Computed values

wurtzite AlN (space group P6_3mc), complex formed by a Hf atom occupying an Al lattice site and a Sc atom occupying an Al lattice site, charge 0, spin 1/2, about C1 symmetry, nucleus: Sc with 4 N at 2.05 to 2.11 Å, part of the defect and with the most spin by r2SCAN on HSE06 geometries (remark: transition-metal guests' couplings missed their lab check; the orbital term is left out, and may be large) -> a_iso(⁴⁵Sc) 46.3 MHz, ⁴⁵Sc dipolar hyperfine coupling constant T (A∥ = a_iso + 2T) 31.1 MHz